DFT results

Calculations on Mn$_2$FeCo (100) [I4/mmm, #139] (5.2 Å thick film) with DFT (PBEsol) (remark: doubtful) yield a mean nearest-neighbour distance of 2.415 Å, a film thickness (nucleus to nucleus) of 3.564 Å and a shortest nearest-neighbor distance of 2.393 Å. With HSE06 hybrid DFT, we obtain for B1 AmP (110) (11.9 Å thick film) a net magnetization of 3.00 μ_B/atom. Calculations on SrCa$_2$Zn$_3$ (101) [P4/mmm, #123] (10.5 Å thick film) with r²SCAN+rVV10 yield a DOS near E$_F$ (about ±0.2 eV) of 0.549 states/eV per atom. Calculations on Mg$_3$Hf$_2$TiPd$_6$ [Cmmm, #65] with MACE-MPA-0 (machine-learned potential) yield an E$_{form}$ of -0.69 eV per atom. With r²SCAN+rVV10, we obtain for As substituting for S in NaLiH2S2 [C2] (1 in 8) a substitution energy E$_{sub}$ of 2.88 eV. With SevenNet-0+D3(BJ) (machine-learned potential), we obtain for a neutral F interstitial defect in NaInGe$_2$O$_6$ [C2/c, #15] (40-atom host supercell, chemical potentials taken from the elemental phases) a formation enthalpy of -0.25 eV. With DFT (PBEsol), we obtain for a substitutional Re impurity at the Mg site in CaIrO3-type MgSiO$_3$ (25% Re substitution) a theoretical energy gap between occupied and unoccupied states of 0.598 eV. Calculations on Fe$_5$Co$_4$Pd (101) [P4/m, #83] (10.4 Å thick film) with r2SCAN meta-GGA yield a DOS near E$_F$ (about ±0.2 eV) of 0.478 states/eV per atom and a maximum local spin moment of 3.248 μ_B.